First-principles data

SiO2/4H-SiC structure with polar interfaces, C atom (bonded to 1 H at 1.08 Å and 3 Si at 1.86 to 1.87 Å; bonded to the added H; 0.8 Å into the 4H-SiC from the interface at the C face (000-1) of 4H-SiC) at interstitial H (charge 0; spin moment 1 μB; 0.3 Å into the amorphous SiO2 from the interface at the C face (000-1) of 4H-SiC) in a stack
functional: PBEsol ΔSCF on HSE06 geometries
remark: atoms' shifts narrowly missed their lab check; one small model of the interface
initial-state part of the C 1s shift (relative to the mean line inside the 4H-SiC without the defect): -0.39 eV
final-state (screening) part of the C 1s shift (relative to the mean line inside the 4H-SiC without the defect): 0.39 eV

TaC [Fm-3m], interstitial N, most stable site, N next to 1 C, N taken from NH3 with release of H2
functional: r2SCAN
remark: not checked against measurements
solution energy (without zero-point energy): 4.89 eV
solution energy (with zero-point energy): 4.51 eV

bare Mo(110) slab, surface Mo atom (bonded to 10 Mo, and to F of the adsorbate; 0.1 Å above the adsorbate-free surface's top heavy atom; one of 5 alike) beside reacted SiF4 (split into F3Si (on Mo) and F (on Mo)), coverage 0.89 per nm²
functional: PBEsol ΔSCF on r²SCAN+rVV10 geometries
remark: its lab check passed, but had no case like this; other products may be lower
core-level Mo 3d5/2 binding energy (from the Fermi level, calibrated to one measured line): 227.83 eV
core-level Mo 3d5/2 binding-energy shift (relative to the substrate's own line): -0.07 eV

underdense amorphous InGaZnO4 of density 5.24 g/cm³, Ga atom (bonded to 4 O; 3.94 Å from the defect) (the lower in shift of 2 such) at interstitial H (charge +1; as a hydroxyl; nearest metals Zn at 2.7 Å, Zn at 2.7 Å, Zn at 2.7 Å, Zn at 3.5 Å and In at 3.8 Å)
functional: r2SCAN
remark: not checked against measurements; a learned potential made the glass; without the cell's charged background, about 0.2 eV higher per unit of positive charge; with the core hole its sign may differ
initial-state Ga 1s binding-energy shift (relative to its element's mean in the defect-free film): -0.17 eV
initial-state Ga 1s binding-energy shift (relative to the same atom without the defect): -0.07 eV

NbRh3 intermetallic [P63/mmc]
functional: LAK
remark: not checked against measurements
product ρλ of resistivity and mean free path (constant mean free path, along a): 9.85 ×10⁻¹⁶ Ω m²
product ρλ of resistivity and mean free path (constant mean free path, along c): 8.06 ×10⁻¹⁶ Ω m²
product ρλ of resistivity and mean free path (constant mean free path, averaged over directions): 9.17 ×10⁻¹⁶ Ω m²

BF2 + O channel of gas-phase BOF2 dissociation
functional: B2GP-PLYP-D3(BJ)//ωB97X-D3(BJ)
remark: not checked against measurements
bond dissociation energy at 0 K: 5.61 eV

wurtzite-structure ZnO containing 8.33 at.% lithium and 8.33 at.% scandium relative to total cations, stress-free, one quasi-random Zn40Li4Sc4O48 cell
functional: PBEsol
remark: the same calculation in r2SCAN+rVV10 missed its lab check
optical permittivity perpendicular to c: 4.65
optical permittivity along c: 4.71

4H-carborundum [P63mc], F–P complex (FC–PC), 4H polytype, charge 0, on the C site with 4 Si at 1.89 Å, atom: F with 1 Si at 1.60 Å, part of the defect
functional: PBEsol ΔSCF on r²SCAN geometries
remark: such values missed their lab check, which had only other elements
core-level F 1s binding-energy shift (relative to F on C's site at charge +1): -1.33 eV

wurtzite GaN [P63mc], interstitial F
functional: DD-RSH-CAM
remark: a lower state may be missing; a charge may not be stable; this method missed its lab check on levels
zero phonon line (electron capture at charge 0): 2.54 eV
relaxation energy (electron capture at charge 0): 1.88 eV
mean phonon energy (electron capture at charge 0): 41 meV
lower bound on the Huang Rhys factor (electron capture at charge 0): 46.0
classical barrier to nonradiative capture (electron capture at charge 0): 0.06 eV

Ge (germanium) [Fd-3m], in compression along [111], other stresses relaxed
functional: r2SCAN
remark: on a k-mesh that may miss the band edges
calculated band gap (at 19% compressive strain): 0.00 eV
calculated band gap (at 20% compressive strain): 0.00 eV

amorphous HfO2 surface with an OH density of 6.7 nm⁻², reaction O-[C6H11]* + HfCl4 → O-HfCl3* + [C6H11]Cl at a full inhibitor layer of 3-hexyne (bound by hexyne + H* → C6H11*; 2.5 per nm²), less one molecule per cell,, 1.19 nm² cell
functional: optB88-vdW//r²SCAN+rVV10
remark: not checked against measurements; one patch of a glass that a learned potential made
transition-state energy (relative to the separated reactants): -0.11 eV
activation barrier (from the adsorbed state): 1.61 eV
reaction energy (from the separated reactants to the adsorbed products): -0.89 eV
reaction energy (from the separated reactants to the separated products): 0.12 eV

amorphous In-Zn-O with In:Zn = 1:1, Zn atom (bonded to 4 O at 1.95 to 2.00 Å), defect-free, quenched sample 3
functional: r²SCAN with semicore states
remark: such values missed their lab check; a learned potential made the glass
quadrupole coupling C_Q of ⁶⁷Zn: 10.1 MHz